First-principles data

Within optB88-vdW//rev-vdW-DF2, the decomposition of adsorbed MoO(acac) to adsorbed Mo(acac) and an adsorbed O atom on Mo(111) (acac: acetylacetonate) (remark: the same calculation in rev-vdW-DF2 missed its lab check) is found to have a reaction barrier measured from the adsorbed reactant of 0.87 eV.
Within rev-vdW-DF2//r2SCAN+rVV10, the reaction RuCp2 → C10H9Ru* + H* (by C-H scission; RuCp2 = bis(cyclopentadienyl)ruthenium) at a full inhibitor layer of (dimethylamino)trimethylsilane (bound by SiMe3(NMe2) → SiC5H14N* + ½ H2; 1.9 per nm²), less one molecule per cell, on bare (0001) face of ruthenium (simulation cell cross-section 1.57 nm²) (remark: not checked against measurements; other bonds change too; the inhibitors move aside, over an unknown barrier) is found to have a transition-state energy relative to the separated reactants of -1.57 eV, an increase in TS energy caused by the inhibitor, relative to the uninhibited surface, each at its best site of 0.14 eV and a reaction energy to the adsorbed products, relative to the separated reactants of -2.01 eV.